First-principles data

compound & symmetry & system & method & median mean free path Λ of thermal energy carriers [nm] & median group velocity of heat-carrying phonons [km/s] & median relaxation time of heat-carrying phonons [ps] \\
\hline
AuAlCr4S8 & F-43m, no. 216 & at T = 300 K & r2SCAN meta-GGA & 15 & 2.4 & 8.8 \\
MnAl2TeO8 & Cmmm, no. 65 & at T = 300 K & r²SCAN+U & 85 & 4.7 & 16 \\
Ba2ZnP2 & Ibam, no. 72 & at T = 300 K & r²SCAN+rVV10 & 37 & 2.0 & 15 \\
MgAgAs-type LuNiSb & - & at T = 300 K & r2SCAN meta-GGA & 52 & 2.4 & 20 \\
SrCa2As2 & P-3m1 & at 600 K & r²SCAN+rVV10 & 12 & 2.5 & 4.3 \\
cubic yttrium oxide & - & at T = 300 K & r2SCAN meta-GGA & 130 & 3.4 & 30 \\
CrAsSe3 & Pnma, no. 62 & at T = 300 K & r²SCAN+rVV10 & 16 & 1.7 & 9.1 \\
beta-diniobium carbide & - & at T = 600 K & r2SCAN meta-GGA & 42 & 2.5 & 21 \\
Ta3SBr7 & Cm, no. 8 & at T = 300 K & r²SCAN+rVV10 & 56 & 2.1 & 25 \\
Ca6Sn2Ge & P-62m, no. 189 & at T = 300 K & r2SCAN meta-GGA & 17 & 2.5 & 5.7 \\
CaTi(BO3)2 & R-3, no. 148 & at T = 300 K & r2SCAN meta-GGA & 22 & 3.9 & 4.7 \\
yttrium oxyselenide (Y2O2Se) & P-3m1, no. 164 & at T = 600 K & r2SCAN meta-GGA & 18 & 2.9 & 6.2 \\